Calculated properties

DFT (r2SCAN) run on C (space group Fd-3m, no. 227), pure shear stress on the (001) plane in the [100] direction (remark: this method missed its lab check; in r2SCAN an instability sets in before the peak) finished: ideal shear strength (first peak of the true stress) = 134.4 GPa, ratio of the ideal strength to the shear modulus = 0.228
RPBE run on Ti (space group P63/mmc, no. 194), pure shear stress on the (0001) plane in the [2-1-10] direction (remark: the same calculation in r2SCAN missed its lab check; in r2SCAN the structure is unstable, or nearly so, even before it's strained; sensitive to the electronic smearing; earlier instabilities weren't tested) finished: ideal shear strength (first peak of the true stress) = 5.40 GPa